When the band of the rock of CH3 bonded to N (mixed with the antisymmetric N-C stretch of CH3 bonded to N; the 2nd highest in wavenumber of 3 such; 6 modes per cell) at the reacting site after the step Ti(NMe2)4 → Ti(NMe2)3* + NMe2* on Ru(0001) (clean) (1.0 nm² supercell) is calculated with PBEsol (remark: not checked against measurements; the product may have lower forms), the infrared intensity (per cell, field normal to the surface) is 2.2 km/mol.

When a free-standing (101) slab, 1.19 nm thick, of molybdenum disilicide in I4/mmm (12 atomic planes, both sides ending in Si 0.99 Å above the adjacent Mo plane as cut, ordered H overlayer adsorbed on the upper side at 7.4 atoms nm⁻², current in the [010] direction at 300 K) is calculated with RPBE on rescaled r²SCAN geometries (remark: not checked against measurements), the ballistic conductance per width is 4.97 G₀/nm, the ballistic conductance per cross-sectional area is 0.322 ×10¹⁵ S/m², the ratio to the bulk's ballistic conductance per area is 2.89, the ratio to the bulk's conductivity (at the same constant relaxation time) is 1.86 and the ratio to the clean film's ballistic conductance (along the same crystal direction) is 0.663.

When an O atom (bonded to 2 Ga and 1 Zn; 3.63 Å from the defect) at interstitial H (charge +1; as a hydroxyl; nearest metals Ga at 2.3 Å, Zn at 2.4 Å, Zn at 2.8 Å, Ga at 3.0 Å and Ga at 3.3 Å) in amorphous Ga-Zn oxide (Ga:Zn = 5:1) is calculated with r2SCAN (remark: not checked against measurements; a learned potential made the glass; without the cell's charged background, about 0.2 eV higher per unit of positive charge; with the core hole its sign may differ), the initial-state O 1s binding-energy shift (relative to its element's mean in the defect-free film) is 0.34 eV and the initial-state O 1s binding-energy shift (relative to the same atom without the defect) is 0.06 eV.

We ran HISS on Ti on Ga's site next to a vacancy of O in β-Ga2O3 in C2/m (on the Ga site with 6 O neighbours at a mean 2.00 Å and the O site with 4 Ga neighbours at a mean 2.01 Å, net spin 0 μB at charge +3 and 1 μB at charge +2) (remark: one charge is never the lowest (negative U); the pair isn't bound at some charges; from an extrapolated curve; such barriers missed their lab check, and real ones can be far lower) and found that its classical capture barrier from the configuration-coordinate curves (electron capture at charge +3) is 0.23 eV.

We ran HSE06 on migration of the palladium interstitial in α-quartz germanium oxide (path: the lowest for long-range travel along one line, charge 0) (remark: a rival form or path lies close; not checked against measurements) and found that its migration volume (positive if pressure raises the barrier) is 1.1 Å³, its slope of the migration barrier with tensile biaxial strain in the (001) plane is -13 meV/%, its slope of the migration barrier with tensile strain under uniaxial stress along [100] (minimum over orientations) is -33 meV/% and its slope of the migration barrier with tensile strain under uniaxial stress along [100] (maximum over orientations) is 9 meV/%.

When an F atom (bonded to Si of the surface) of reacted SiF4 (split into F3Si (on Ge) and F (on Si)) on pristine Si0.5Ge0.5(100) with buckled dimers in a p(2×2) arrangement (surface coverage 0.82 nm⁻²) is calculated with r²SCAN+rVV10 (remark: one random arrangement of the alloy; other products may be lower), the bond length F-Si (to the surface) is 1.61 Å and the height above the adsorbate-free surface's top heavy atom is 1.1 Å.

When an O atom (bonded to 1 In and 2 Ga; 3.97 Å from the defect) at an O vacancy holding two H (charge 0; as two H on metals; the missing O was bonded to 4 In; nearest metals In at 2.1 Å, In at 2.2 Å, In at 2.4 Å, In at 2.6 Å and In at 3.8 Å) in amorphous indium gallium zinc oxide with an atomic ratio of In:Ga:Zn = 3:1:1 is calculated with r2SCAN (remark: such values missed their lab check; a learned potential made the glass; the structure isn't a minimum in HSE06), the quadrupole coupling C_Q of ¹⁷O is 4.61 MHz and the field-gradient asymmetry η is 0.10.

We ran r²SCAN ΔSCF on r²SCAN+rVV10 geometries on a surface Sn atom (bonded to 5 O, and to O of the adsorbate; 2.0 Å below the adsorbate-free surface's top heavy atom) beside the adsorbed product of the step OH* + MeSO3H → O3SMe* + H2O on hydroxylated rutile SnO2(110) (OH_t 4.7 nm⁻², OH_br 4.7 nm⁻²) (surface coverage 0.78 nm⁻²) (remark: its lab check passed, but had no case like this; its calibration, in a metal, may not carry over; the product may have lower forms) and found that its core-level Sn 3d5/2 binding energy (from the vacuum level of the adsorbate-free surface, calibrated to one measured line) is 492.46 eV.

When the reaction O-SiH3* + H2O → O-SiH2(OH)* + H2 (co-reactant's ligand exchange; following O-H* + SiH3(NiPr2) → O-SiH3* + HNiPr2; the grafted Si is bonded to one O of the surface) on hydroxylated α-Al2O3(0001) surface with 15.3 nm⁻² of bridging OH (1.37 nm² surface cell) is calculated with r²SCAN+rVV10, the length of the new Si-O bond in the product is 1.65 Å.

When an O atom (bonded to 2 In and 2 Zn; 3.97 Å from the defect) at interstitial H (charge +1; as a hydroxyl; nearest metals Zn at 2.4 Å, In at 2.5 Å, In at 2.6 Å, In at 2.7 Å and Zn at 2.8 Å) in a-InZnO (In:Zn = 2:1) is calculated with r2SCAN (remark: such values missed their lab check; a learned potential made the glass), the quadrupole coupling C_Q of ¹⁷O is 2.42 MHz and the field-gradient asymmetry η is 0.08.

When the reaction Mn(NH2)* + Cl* + NH3(g) → Mn(NH2)2* + HCl(g) at a top Mn atom (originally bonded to 5 Cl) on MnCl2(10-14) (1.58 nm² cell) is calculated with ωB97M-V//r²SCAN+rVV10 (remark: not checked against measurements), the reaction energy of the ligand's uptake is 1.05 eV.

When an antiparallel bilayer of H-WTe2 on ZrS2 in AbC AcA stacking (anion positions in capital letters, lowest plane first, strained to remove the lattice mismatch) is calculated with optB86b-vdW (remark: not checked against measurements; rough, as the gap is nearly or fully closed; a negative gap means that bands overlap), the calculated band gap is -0.09 eV.

We ran HSE06+D3(BJ)//r²SCAN+rVV10 on Pd2/MoS2 monolayer, freestanding, with 1 in 16 top S atoms vacant (lowest-energy structure found, unreacted with the surface) (remark: the same calculation in r2SCAN+rVV10 missed its lab check; each separated part has a vacancy of its own; the flat form isn't level) and found that its binding energy per atom against isolated adatoms (positive if bound) is -0.98 eV and its energy to detach one atom as an isolated adatom is -1.97 eV.

When an ordered monolayer of the phosphonic acid C18H39O3P (R-PO(OH)2 → RPO3H* + ½ H2, R = octadecyl) on bare (100) surface of ZrN (areal density 3.18 nm⁻², 1-molecule supercell) is calculated with rev-vdW-DF2 (remark: this kind of calculation missed its lab check; such changes were mostly too negative), the change in work function on coating is 0.15 eV.

When a cobalt-for-lead substitution (Co_Pb) in lead zirconium oxide in Pbam (Wyckoff 4g site, 4 O neighbours at a mean 2.50 Å, under the growth conditions most favourable to it, Δμ_Co = 0 eV, Δμ_Pb = -0.06 eV) is calculated with r²SCAN with HSE06 band edges (remark: not checked against measurements), the formation energy with Fermi level at valence band top (charge -2) is 7.12 eV, the formation energy with Fermi level at valence band top (charge -3) is 10.53 eV and the formation energy with Fermi level in mid gap is 1.41 eV.

When a hydrogen-for-oxygen substitution (H_O) in rock-salt magnesia (net charge +1 e) is calculated with PBEsol (partly with r²SCAN force constants) + T-matrix (remark: not checked against measurements; the defect's scattering is probably a little low; a charged defect's resonance can depend on the cell's size), the lowest resonant phonon-scattering frequency (sharp or broad, from the scattering phase shifts) is 11 THz.